Computed values

SevenNet-0 (machine-learned potential) run on ScAgGa (Immm), (100) surface, 8.9 Å film finished: surface energy = 1.08 J/m2
MACE-MPA-0 (machine-learned potential) run on Sc6ZnAl5 (Cmmm), (010) surface, 7.1 Å film finished: surface energy = 1.29 J/m2
r2SCAN+SOC run on AgCu2GaS4 (Pmn21), gallium-site zinc, substitution level 1/4 finished: density of states within about 0.4 eV of the Fermi level = 0.670 states/eV per atom
HSE06 run on PtIn2 (Fm-3m), Hf substituting for In, 1 in 16 (remark: doubtful) finished: substitution energy = -0.48 eV
r2SCAN run on V4Mo3 (R-3m), neutral V vacancy (site 1 of 2), 28-atom cell finished: mean outward shift of the defect site's first shell of neighbours = -0.017 Å, largest shift of a host atom = 0.078 Å
MS0 run on Ga4P3Sb (R3m), neutral Ga-on-P antisite (site 2 of 3), 32-atom cell finished: computed gap between filled and empty levels = 0.000 eV
HSE06 run on Cs3ReO4 (Imm2), oxygen-site fluorine (5-fold site), substitution level 1/16 finished: lattice constant a = 6.657 Å, lattice constant b = 9.667 Å, lattice constant c = 6.340 Å, mean distance from the doped site to its nearest neighbour = 2.298 Å, change in volume per atom = 0.002 %
SevenNet-0 (machine-learned potential) run on CsRbNaYCl6 (F-43m) finished: elastic Debye temperature = 181.7 K
HSE06 run on AgInSe2 (R-3m) finished: density of states within about 0.4 eV of the Fermi level = 0.173 states/eV per atom
PBEsol run on (0001)-oriented Fe2Co2Ge surface (R-3m), 12.4 Å thick film finished: work function = 4.22 eV
PBEsol run on Y2Ir6Al3B (P-6m2) finished: formation energy = -0.69 eV/atom
HISS run on K2MnHgCl6 (P-1), (110) surface, 3.6 Å film (remark: not the ground state) finished: ionization energy = 6.68 eV
PBEsol run on Ba4LaRu3O12 (C2/m), ruthenium-site iron (site 1 of 2), substitution level 1/6 finished: density of states within about 0.4 eV of the Fermi level = 0.400 states/eV per atom, spin polarisation near the Fermi level = -23.28 %, net spin moment of the cell = 10.02 μB, largest spin moment on one atom = 1.616 μB
r2SCAN run on Ca2BiAs (P4/mmm), bismuth-site lead, substitution level 1/8 finished: density of states within about 0.4 eV of the Fermi level = 0.392 states/eV per atom
SevenNet-0 (machine-learned potential) run on BaZn2Bi2 (I4/mmm), neutral vacant bismuth site, supercell size: 25 atoms, reference: pure elements finished: formation energy = 0.56 eV
r2SCAN run on (11-20)-oriented SrLaPt2As2 surface (P-3m1), 4.3 Å thick film finished: mean distance to the nearest neighbour = 2.621 Å, distance between the film's outermost nuclei = 3.119 Å, shortest distance between two atoms = 2.441 Å
r2SCAN run on Sr2Zn3Al5 (P-4m2), neutral Al vacancy (site 3 of 4), 30-atom cell finished: mean outward shift of the defect site's first shell of neighbours = -0.132 Å, largest shift of a host atom = 0.149 Å
r2SCAN run on (110)-oriented CaYCu2Ga4 surface (Amm2), 8.9 Å thick film finished: mean distance to the nearest neighbour = 2.551 Å, distance between the film's outermost nuclei = 8.055 Å, shortest distance between two atoms = 2.405 Å
r2SCAN+SOC run on YB6 (Pm-3m), (110) surface, 14.4 Å film (remark: doubtful: it includes the strain energy of another functional's geometry) finished: surface energy = 2.84 J/m2
HSE06 run on SrS3 (strontium trisulfide) (Aea2), (100) slab, 16.9 Å thick film finished: surface energy = 0.27 J/m2
PBEsol run on (110)-oriented ScPd5Zn4 surface (P4/mmm), 4.5 Å thick film finished: work function = 4.32 eV
HISS run on (010)-oriented Ge6SiC surface (Cm), 9.4 Å thick film finished: computed smallest direct gap = 0.746 eV
MACE-MPA-0 (machine-learned potential) run on (11-20)-oriented NaGeBiTe3 surface (P3m1), 10.8 Å thick film finished: surface energy = 0.31 J/m2
r2SCAN run on Fe2AlGe (Pm-3m), germanium-site gallium (site 1 of 2), substitution level 1/8 (remark: doubtful: the cells may be in different spin or electronic states, so their differences needn't come from the stated change) finished: substitution energy = -0.46 eV